DFT results

crystal & symmetry & case & functional & lattice thermal conductivity within one 100 nm grain (a) [W/(m K)] & lattice thermal conductivity within one 100 nm grain (b) [W/(m K)] & lattice thermal conductivity within one 100 nm grain (c) [W/(m K)] \\
\hline
Mg₂Sr₂P₃ & C2/m, monoclinic & temperature: 300 K & r2SCAN & 1.8 & 3.1 & 1.9 \\
GaScSr₂S₅ & Cmc2₁, orthorhombic & temperature: 600 K & r2SCAN & 2.0 & 0.65 & 0.77 \\
Ba6PdSe5 & C2/m & at 300 K & r²SCAN+rVV10 & 3.2 & 2.9 & 3.2 \\
HgHo₂O₄ & C2/m, monoclinic & temperature: 600 K & r2SCAN & 2.3 & 1.9 & 2.1 \\
Ba₂PdAs₂O₈ & C2/m, monoclinic & temperature: 600 K & r2SCAN & 1.1 & 1.6 & 1.1 \\
La₃SbN₂ & Pmmn, orthorhombic & temperature: 300 K & r2SCAN & 3.1 & 2.3 & 2.6 \\
Ca₂SiO₄ & P2₁/c, monoclinic & temperature: 600 K & r2SCAN & 2.2 & 1.9 & 2.1 \\
SnRhCa₂O₆ & P2₁/c, monoclinic & temperature: 600 K & r2SCAN & 3.0 & 3.1 & 2.9 \\